| formula | space group | case | functional | remark | result | observed |
|---|---|---|---|---|---|---|
| GeBiSbTe4 | R3m | - | DFT (LDA) | - | electron effective mass 0.09 m0 | - |
| antimony(III) selenide | Pnma | As substituting for Se (As_Se) (3-fold site), sublattice concentration 1/24 | PBE+D3(BJ) | - | calculated largest eigenvalue gap in the neighborhood of the Fermi level 0.578 eV; calculated E_LUMO − E_HOMO 0.000 eV | undoped Sb2Se3 (Pnma): band gap = 1.2 eV (300 K) |
| In2SeS | R3m | freestanding sheet, 1L | PBE+D3(BJ) | doubtful | valence band maximum below the vacuum level 6.3 eV | - |
| SiGe | Pmma | - | DFT-r2SCAN | - | calculated band-gap energy 0.5 eV | Si0.5Ge0.5 (alloy, amorphous): optical gap = 1.45 eV (film, hydrogenated a-Si,Ge:H, about 50 at.% Ge, glow discharge, Tauc plot) |